α-quartz SiO₂; revPBE (remark: doubtful: it includes the strain energy of another functional's geometry); energy relative to the rutile structure -225.2 meV/atom
GeO2 (Fm-3m); PET-OMAD-S (machine-learned potential); energy relative to the rutile structure 657.9 meV/atom
fluorite-type SnO₂; PBEsol; energy relative to the rutile structure 225.4 meV/atom